DFT results

We ran DFT-PBEsol on Sb2WO6 [#41] (-1% (010) biaxial strain) (remark: doubtful) and found that its hole effective mass (harmonic mean over directions) is 1.777 m_e.